Computed values

| Formula | Symmetry | Case | Theory | Remark | E_f [eV/atom] |
|---|---|---|---|---|---|
| ordered CeSeBr₀.₅Cl₀.₅ | P4̄m2, No. 115 | 1 + 1 superlattice | DFT-PBEsol | - | -1.85 |
| Li-Au-Ni compound Li₂Au₂Ni | P4/mmm, No. 123 | 1 + 1 superlattice | DFT (r2SCAN) | doubtful: it includes the strain energy of another functional's geometry | -0.25 |
| rubidium copper carbide (RbCuC₂) | P4₂/mmc, No. 131 | - | DFT (r2SCAN) | - | 0.17 |
| Mn₂SSe₂ | - | free-standing 2D crystal | SOGGA | doubtful: it includes the strain energy of another functional's geometry | -0.37 |